DFT results

Task: estimate the r²SCAN result for the Sn_Hf–Y_Hf center in m-HfO2 (charge -1) (remark: such values missed their lab check, which had only other elements).
Answer: initial-state Hf 4f core-level shift ΔEB with respect to the perfect crystal for the atom at 2.8 Å from the defect centre -0.40 eV and initial-state Hf 4f core-level shift ΔEB with respect to the perfect crystal for the atom at 3.1 Å from the defect centre -0.23 eV

Q: What does r²SCAN give for the As_i defect in zincblende GaP (remark: the spin is unsure; a lower state may be missing; the guest may have taken a host atom's site)?
A: The As site-projected magnetic moment inside the PAW augmentation sphere, defect charge 0 is 0.02 μ_B.

Task: estimate the rev-vdW-DF2//r²SCAN+rVV10 result for the reaction O-Zr(NMe2)3* + O → O-Zr(NMe2)2(NMeCH2)* + OH (hydrogen abstraction by a radical; following O-H* + Zr(NMe2)4 → O-Zr(NMe2)3* + HNMe2; the grafted Zr is bonded to one O and one OH of the surface) on α-cristobalite SiO2(101) with 4.9 single silanols per nm² (1.63 nm² cell) (remark: not checked against measurements; other bonds change too; the starting surface has a lower form).
Answer: reaction energy from separated reactants to separated products -1.30 eV

Q: What does DD-PBE0 on HSE06 geometries give for Al on In's site next to Al on In's site in bixbyite In2O3 in Ia-3 (charge +1, spin 1/2, on the In site with 6 O at a mean 2.18 Å and the In site with 6 O at a mean 2.19 Å, about C1 symmetry, nucleus: O with 1 Al at 2.13 Å, 3 In at 2.17 to 2.22 Å and 1 O at 2.34 Å, 2.34 Å from the atom with the most spin)?
A: The isotropic part of the ¹⁷O hyperfine tensor is -42.6 MHz, the A_dip(¹⁷O) (A∥ = A_iso + 2A_dip) is -38.2 MHz, the CQ(¹⁷O) is -4.01 MHz and the net spin within the atom's Voronoi cell is 0.231 electrons.

Q: What does GGA-PBEsol give for the band of the symmetric Si-C stretch of CH3 bonded to Si (one mode per cell) at the reacting site after the step SiMe2(NMe2)2 → SiMe2(NMe2)* + NMe2* on pristine α-Al2O3(0001) (1.4 nm² cell) (remark: such values missed their lab check in r2SCAN+rVV10; other bonds also changed, which the equation doesn't show; the product may have lower forms)?
A: The harm. freq. is 691 1/cm.

Q: What does r²SCAN give for N_O defect near the interface between amorphous HfO2 and the amorphous InGaZn4O7 beneath it (0.7 Å into the amorphous HfO2 from interface 2, at a site bonded to 3 Hf) (remark: one site in one model; one charge is only metastable; the defect moves or rebonds away from this site; not converged with the cell's size; its depth differs with its charge; the same calculation in HSE06 missed its lab check)?
A: The +4/-1 trap level above the valence band edge of amorphous InGaZn4O7 is 1.37 eV.

Task: estimate the DD-r²SCAN result for the v_Cu defect in cuprite Cu2O (net spin 1 μB at charge 0 and 0 μB at charge -1, in a metastable form at charge 0) (remark: from an extrapolated curve; such values missed their lab check).
Answer: structural relaxation energy of the q = 0 state from the atomic positions of the q = -1 state 0.05 eV and Huang–Rhys S of the final charge state 0 after a vertical transition at the geometry of charge state -1 2.5

Task: estimate the HSE06//r²SCAN+rVV10 result for initially bare m-WO3(001) after substitution of 1.8 O/nm² by 2 F per O removed (1.08 nm² cell).
Answer: VBM of the upper half of the slab vs. vacuum -9.75 eV and CBM of the slab's upper half vs. vacuum -6.82 eV

Q: What does r²SCAN give for a Ga atom (bonded to 4 O; 3.16 Å from the defect) at interstitial H (charge +1; as a hydroxyl; nearest metals Zn at 2.4 Å, Ga at 2.7 Å, Zn at 2.8 Å, Ga at 2.8 Å and Zn at 2.9 Å) in reduced-density amorphous InGaZnO4 (ρ = 5.53 g cm⁻³) (remark: such values missed their lab check; a learned potential made the glass)?
A: The ⁷¹Ga quadrupolar coupling constant C_Q is 14.8 MHz and the η (EFG) is 0.43.

Task: estimate the DD-r²SCAN result for the Ir_Zn defect in wurtzite ZnO (net spin 2 μB at charge +1 and 3 μB at charge 0) (remark: a lower electronic state was found; one vibration describes it poorly; from an extrapolated curve; such values missed their lab check).
Answer: Huang–Rhys S of the final charge state 0 after a vertical transition at the geometry of charge state +1 64

Task: estimate the RPBE+D4 result for Mg substituting for Co at the coincidence interface of Si-terminated CoSi2(111) with two sheets of graphene (one solute atom per 1.10 nm², matched at 3:7 surface cells, rotated by 10.9°, graphene strained by 0.1% and 0.1%) (remark: the same calculation in r2SCAN missed its lab check; an idealized interface, with no sites tried inside the graphene; its dispersion energy is unsure; its electronic state is unsure).
Answer: Rice-Wang change in work of separation per solute atom, solute on the CoSi2 fracture surface (negative if embrittling) 0.07 eV

Q: What does r²SCAN+rVV10 give for the reaction Al-N + H2 → Al-H + H-N of one molecule with one Al-N bond in amorphous Al3O3N (at one 1.92 Å bond picked for a low transition state, with the attacked Al bonded to 1 O and 3 N, and the leaving N to 4 Al at angles of 101°, 106° and 133° to the bond) (remark: this method missed its lab check on reaction energies; a learned potential made the glass; other bonds change too; the search is unsure in glasses with a metal)?
A: The reaction energy relative to the gas-phase molecule and the pristine glass (negative = exothermic) is 0.49 eV.